Computed values

Q: What does r2SCAN give for Ti4Mn2Rh4Au2Al3Ga (Fmm2) (-3% uniaxial strain along [010])?
A: The lattice parameter along the a axis is 8.482 Å, the b-axis length is 8.238 Å, the lattice parameter c is 12.87 Å, the density ρ is 9.291 g/cm^3, the avg. NN distance r$_{NN}$ is 2.561 Å and the d$_{min}$(Al–first shell) is 2.556 Å.

Q: What does SevenNet-l3i5 (machine-learned potential) give for Ba$_3$La$_3$YO$_9$ (R3)?
A: The enthalpy of formation is -3.08 eV per atom.

Task: estimate the SG4 result for Pb2Zn5S5Se2 (R3m) (on the lattice of Cd2Zn5S5Se2).
Answer: hole eff. mass (directional harmonic avg.) 0.685 mₑ

Task: estimate the DD-PBE0 result for CsSrCO$_3$F (P$\bar{6}$m2) (biaxially strained by -2% in the (11$\bar{2}$0) plane).
Answer: calculated bandgap energy 8.19 eV